kesterite Cu2ZnGeS4 (space group I-4)
functional: r²SCANh
ε(0): 9

(110) tungsten hexafluoride surface (space group Pnma, No. 62)
functional: r²SCAN+rVV10
γ_surf: 0.1 J m⁻²

MnFe14Ga (space group Cmmm, No. 65)
functional: phonons alone in PBEsol, with the spins held in order, at 300 K
electron mean free path due to electron-phonon scattering at room temperature: 4.8 nm
intrinsic (phonon-limited) resistivity ρ at room temperature: 29.51 μΩ·cm

Ga3AlP4 (space group I-42m, No. 121)
functional: ensemble Monte Carlo (on r²SCAN's valleys corrected by HSE06)
electron drift velocity v_d (E = 100 kV/cm, T = 600 K): 0.65 10⁷ cm/s

Mg2TeSe (space group R3m), temperature: 300
functional: HSE06 hybrid DFT
phonon thermal conductivity in the direction of highest conductivity at room temperature from HSE06 Boltzmann transport calculations: 13.51 W m-1 K-1
average lattice thermal conductivity without isotope scattering at room temperature from the Boltzmann transport equation using HSE06: 13.32 W m-1 K-1
relative weight of the four-phonon channel in the scattering of phonons that carry heat, from HSE06-based Boltzmann transport at room temperature: 14.5 %
phonon mean free path at 50% cumulative lattice thermal conductivity at room temperature (BTE, HSE06): 100.1 nm
300 K lattice thermal conductivity (LTC) along a from the Peierls–Boltzmann equation using HSE06: 13.51 W m-1 K-1
κ_L along b at room temperature (BTE, HSE06): 13.51 W m-1 K-1

Zr3Si (space group P4_2/n, No. 86)
functional: r2SCAN meta-GGA
modulus of rigidity (G): 59 GPa
Young's modulus of elasticity: 151 GPa

YScAl (space group P6_3/mmc, No. 194)
functional: Meep, on r²SCAN
dense-line contrast of the mask: 92.3 %
mask-induced best-focus difference between two pitches: 10.3 nm

(100) SmFe4Al8 surface (space group I4/mmm, No. 139)
functional: r2SCAN meta-GGA
γ_surf: 1.6 J m⁻²